DFT results

formula	symmetry	method	result
Pt2In3Ga	P42/mcm	r²SCAN+rVV10	width of the hyperbolic range of photon energy 0.00 eV; chroma C* 29; lightness L* 85; redness a* 5; yellowness b* 29; least plasma energy over polarisations 7.30 eV
La4OsBr4	C2/c	r2SCAN meta-GGA	density 5.80 g/cm³; cohesive energy 4.74 eV/atom